Simulation summary

ZrSiO₄ (zirconium silicate) (space group I4₁/amd, No. 141) | r2SCAN | specific heat capacity at room temperature: 0.546 kJ/(kg K)
Mn3WO6 (space group R-3) | r2SCAN+U | specific heat capacity at room temperature: 0.458 kJ/(kg K)
θ-Al2O3 (space group C2/m) | r2SCAN | specific heat capacity at room temperature: 0.784 kJ/(kg K)
hübnerite (manganese tungstate) | r2SCAN+U | specific heat capacity at room temperature: 0.375 kJ/(kg K)